Simulation summary

Crystal; Functional; Remark; Reaction energy from total electronic energies [eV]; Gibbs free energy of reaction at 200 °C and 1 bar partial pressure of each gas [eV]; Gibbs free energy of reaction at 300 °C and 1 bar partial pressure of each gas [eV]; Gibbs free energy of reaction at 400 °C and 1 bar partial pressure of each gas [eV]
MoBr₄(g) + 4/3 (CH₃)₃CNH₂(g) = Mo(s) + 4/3 CH₃C(CH₂)CH₃(g) + 2/3 N₂(g) + 4 HBr(g); optB88-vdW//rev-vdW-DF2; this method missed its lab check, putting depositions too far uphill; 3.09; 0.13; -0.36; -0.86
Ru deposition via RuF₅(g) + 5/2 SiH(CH₃)₃(g) → Ru(s) + 5/2 SiF(CH₃)₃(g) + 5/2 HF(g); rev-vdW-DF2; this method missed its lab check, putting depositions too far uphill; -7.87; -8.53; -8.69; -8.86